Computed values

compound & space group & case & theory & remark & result \\
\hline
HZO & Pc & W substituting for Hf next to the Hf vacancy, ordered alloy, lowest-energy configuration for each charge state & DD-r2SCAN & not checked against measurements & lowest principal value of the elastic dipole (positive if it expands the crystal) (charge -2, Fermi level at the valence band top) 0.5 eV; middle principal value of the elastic dipole (positive if it expands the crystal) (charge -2, Fermi level at the valence band top) 6.7 eV; highest principal value of the elastic dipole (positive if it expands the crystal) (charge -2, Fermi level at the valence band top) 7.8 eV \\
Cu2O & Pn-3m & Zn on Cu's site, in its lowest form at each charge & HSEsol & not checked against measurements & lowest principal value of the elastic dipole (positive if it expands the crystal) (charge -1, Fermi level at the valence band top) 1.1 eV; middle principal value of the elastic dipole (positive if it expands the crystal) (charge -1, Fermi level at the valence band top) 1.8 eV; highest principal value of the elastic dipole (positive if it expands the crystal) (charge -1, Fermi level at the valence band top) 3.6 eV \\